First-principles data

| formula | space group | functional | result |
|---|---|---|---|
| WNi9Sn2 | #123 | DFT (r2SCAN) | ħω_p (intraband, unscreened) 2.53 eV; minimum unscreened plasma energy over polarizations 2.03 eV; first (lowest) plasmon energy 16.34 eV; localized surface plasmon resonance quality factor −ε1/ε2 at 633 nm 0.30; fraction of incident sunlight absorbed by an opaque specimen 37 %; VLT (10 nm film) 19 % |
| HfRuSi | #189 | DFT (r2SCAN) | ħω_p (intraband, unscreened) 4.14 eV; minimum unscreened plasma energy over polarizations 2.10 eV; first (lowest) plasmon energy 20.86 eV; fraction of incident sunlight absorbed by an opaque specimen 46 %; VLT (10 nm film) 19 %; hyperbolic window width 0.68 eV |
| TaPd6In | P4/mmm | DFT (r2SCAN) | ħω_p (intraband, unscreened) 2.53 eV; minimum unscreened plasma energy over polarizations 2.43 eV; fraction of incident sunlight absorbed by an opaque specimen 38 %; VLT (10 nm film) 10 %; average imaginary part of the interband relative permittivity (800–2500 nm) 32 |
| MgPt6Ga8 | #148 | DFT (r2SCAN) | ħω_p (intraband, unscreened) 5.08 eV; minimum unscreened plasma energy over polarizations 4.37 eV; first (lowest) plasmon energy 13.97 eV; fraction of incident sunlight absorbed by an opaque specimen 42 %; VLT (10 nm film) 26 %; hyperbolic window width 0.00 eV |